DFT results

HSE06 on r2SCAN geometries gives an O atom (bonded to 3 Ga; 2.57 Å from the defect) at an O vacancy holding two H (charge 0; as two H on metals; the missing O was bonded to 3 Ga; nearest metals Ga at 1.6 Å, Ga at 2.1 Å, Ga at 2.8 Å, Ga at 2.9 Å and Zn at 3.3 Å) in InGaZnO₄ (amorphous, quench rate = 3 K/ps) (remark: such values missed their lab check; a learned potential made the glass; includes a lasting rearrangement of the glass) a C_Q(¹⁷O) of 5.42 MHz.